First-principles data

The (010) surface of BaSiN2 (Cmce) was studied in DFT (r2SCAN), where its IP equals 1.66 eV.